Ba8Pd3P (R-3m) was studied in r²SCAN+rVV10, where its average net Bader charge per Ba atom equals 0.84 e, its average net Bader charge per Pd atom equals -1.62 e and its average net Bader charge per P atom equals -1.89 e.
Within DFT-r2SCAN, Ba2HCl2F (P4/nmm) is found to have an energy above hull (E_hull) of 0.0 meV/atom, a cohesive energy of the solid of 4.40 eV per atom and a density ρ of 4.33 g cm⁻³.
BaAuIn6 (P4/mmm) was studied in DFT-r2SCAN, where its main component Vzz of the EFG tensor at Ba equals 3.06 ×10²¹ V/m², its η of the EFG at Ba equals 0.00, its Ba quadrupolar coupling constant CQ (absolute value) equals 17.4 MHz and its frequency of the uppermost Ba NQR line equals 8.72 MHz.
Sc4AuGa3 (Pmm2) was studied in DFT-r2SCAN, where its E_f equals -0.71 eV per atom.
Zr9Mo4Ru (P6_3/mmc) was studied in DFT-r2SCAN, where its average Bader volume per Zr atom equals 18.6 Å3, its average Bader volume per Mo atom equals 22.9 Å3 and its average Bader volume per Ru atom equals 26.8 Å3.
La2PdPt3As4 (P-4m2) was studied in DFT-r2SCAN, where its ωp equals 3.82 eV, its rms Fermi velocity ⟨v_F²⟩^(1/2) equals 6.64 ×10⁵ m/s, its ρλ equals 23.1 ×10⁻¹⁶ Ω m², its ωp,min equals 2.62 eV, its largest principal value of ωp equals 4.30 eV and its ρ × λ (best axis) equals 18.0 ×10⁻¹⁶ Ω m².
Within r²SCAN+rVV10 shifted to the HSE06 gap, Li2TlBr3 (P-4m2) is found to have a n(E ⊥ c) at 589 nm of 1.99 and an index of refraction for c-polarized light (589 nm) of 1.97.
Within r²SCAN+rVV10, MgScInBr6 (P312) is found to have an energy above hull (E_hull) of 32 meV/atom, a cohesive energy of the solid of 3.52 eV per atom and a density ρ of 3.86 g cm⁻³.
Hf2MnCo (Fm-3m) was studied in DFT-r2SCAN, where its volume dependence of the magnetic moment, ∂ln m/∂ln V equals 2.71 and its inverse volume compressibility equals 163 GPa.
Ti2Ni2Rh (P4/mbm) was studied in DFT-r2SCAN, where its density of states at the Fermi level equals 0.96 per eV per atom.
Within DFT-r2SCAN, K4ZnO3 (P-1) is found to have a valence-band separation Ev1 − Ev2 of 0.00 eV.
Sr2CaPd9 (R-3m) was studied in DFT-r2SCAN, where its unscreened Drude plasma frequency ħω_p equals 2.98 eV, its smallest principal Drude plasma energy ħω_p equals 2.29 eV, its energy of the lowest plasmon mode equals 8.91 eV, its LSPR quality factor −ε′/ε″ (λ = 633 nm) equals 0.27, its solar absorptance of an opaque sample equals 40 % and its luminous transmittance of a 10 nm thick film equals 28 %.
Within DFT-r2SCAN, Pt5Al (C2/m) is found to have an ωp of 5.58 eV, an rms Fermi velocity ⟨v_F²⟩^(1/2) of 4.60 ×10⁵ m/s, a ρλ of 8.36 ×10⁻¹⁶ Ω m², an ωp,min of 4.02 eV, a largest principal value of ωp of 6.81 eV and a ρ × λ (best axis) of 5.96 ×10⁻¹⁶ Ω m².
vanadium diantimonide (I4/mcm) was studied in DFT-r2SCAN, where its V-3d N(EF) per eV per V atom equals 0.84, its Sb-5s N(EF) per eV per Sb atom equals 0.047 and its Sb-5p N(EF) per eV per Sb atom equals 0.18.
K4CePr3S8 (R-3m) was studied in r²SCAN+rVV10 shifted to the HSE06 gap, where its n(E ⊥ c) at 589 nm equals 2.10 and its index of refraction for c-polarized light (589 nm) equals 1.99.
Within DFT-r2SCAN, Hf3PdAl3 (Cmcm) is found to have a hyperbolic bandwidth of 0.00 eV and a mean imaginary part of the interband dielectric function from 800 to 2500 nm of 32.
Y5Al (P4/mmm) was studied in DFT-r2SCAN, where its main component Vzz of the EFG tensor at Al equals -1.13 ×10²¹ V/m², its η of the EFG at Al equals 0.00, its Al quadrupolar coupling constant CQ (absolute value) equals 4.02 MHz and its frequency of the uppermost Al NQR line equals 1.21 MHz.
Ba4Pb2Zn4B14O31 (P1) was studied in DFT-r2SCAN, where its bulk modulus K equals 57 GPa.
Ba3CrNb2O9 (P-3m1) was studied in r²SCAN+U, where its μ0M equals 0.12 T and its Fermi-level spin polarization equals -100 %.
Within DFT-HSE06, PaSeBr2 (P2_1/m) is found to have a computed Eg^dir of 2.50 eV.
Within DFT-r2SCAN, Rb2Th(AsO4)2 (P21/c) is found to have a main component Vzz of the EFG tensor at Th of -23.2 ×10²¹ V/m², a η of the EFG at Th of 0.99, a Th quadrupolar coupling constant CQ (absolute value) of 1747 MHz and a frequency of the uppermost Th NQR line of 463 MHz.
YInCl4 (C2/c) was studied in r²SCAN+rVV10, where its Y 4d electron count per atom (filled states) equals 1.6, its In 5s electron count per atom (filled states) equals 1.9, its centre of gravity of the occupied In 5s states with respect to the top of the valence band equals -1.73 eV, its In 5p electron count per atom (filled states) equals 0.8, its Cl 3p electron count per atom (filled states) equals 5.4 and its centre of gravity of the occupied Cl 3p states with respect to the top of the valence band equals -2.73 eV.
Within DFT-r2SCAN, Zr3Ti3GeSi2 (P-62m) is found to have an average net Bader charge per Zr atom of 1.18 e, an average net Bader charge per Ti atom of 0.96 e, an average net Bader charge per Ge atom of -2.21 e and an average net Bader charge per Si atom of -2.10 e.
RuIrSb6 (C2/m) was studied in r²SCAN+rVV10, where its ωp equals 1.88 eV, its rms Fermi velocity ⟨v_F²⟩^(1/2) equals 2.35 ×10⁵ m/s, its ρλ equals 38.2 ×10⁻¹⁶ Ω m², its ωp,min equals 1.76 eV, its largest principal value of ωp equals 1.96 eV and its ρ × λ (best axis) equals 36.2 ×10⁻¹⁶ Ω m².
Within DFT-r2SCAN, SrLa2Zn6 (P6/mmm) is found to have an abs. cross section per particle volume (small sphere in water, 400–700 nm) of 31 μm²/μm³ and an abs. cross section per particle volume (small sphere in water, 700–1350 nm) of 4.9 μm²/μm³.
CsCl-type europium monotelluride was studied in r²SCAN+rVV10, where its reflectivity at 450 nm equals 28 %, its reflectivity at 550 nm equals 30 %, its reflectivity at 633 nm equals 27 % and its reflectivity at 650 nm equals 27 %.
NaLaTe2O6 (C2/c) was studied in DFT-r2SCAN, where its computed bandgap energy equals 3.39 eV.
ScMg2In5 (I4/mmm) was studied in DFT-r2SCAN, where its abs. cross section per particle volume (small sphere in water, 400–700 nm) equals 10 μm²/μm³ and its abs. cross section per particle volume (small sphere in water, 700–1350 nm) equals 2.3 μm²/μm³.
CaPtAg (Imma) was studied in DFT-r2SCAN, where its interband imaginary permittivity ε″ at 3 eV equals 9.9 and its interband imaginary permittivity ε″ at 5 eV equals 4.7.
AgNi5Te8 (F-43m) was studied in DFT-r2SCAN, where its average Bader volume per Ag atom equals 23.2 Å3, its average Bader volume per Ni atom equals 13.5 Å3 and its average Bader volume per Te atom equals 28.8 Å3.
Rb2Li2SiO4 (P-1) was studied in r²SCAN shifted to the HSE06 gap, where its long-wavelength refractive index equals 1.61, its high-frequency dielectric constant ε∞ equals 2.59, its real part of the complex refractive index at 589 nm equals 1.62, its double refraction at long wavelengths equals 0.018, its birefringence at a wavelength of 589 nm equals 0.019 and its Abbe no. equals 62.
Within DFT-r2SCAN, Pd15PtSn4 (P4/mmm) is found to have an interband imaginary permittivity ε″ at 3 eV of 12 and an interband imaginary permittivity ε″ at 5 eV of 5.9.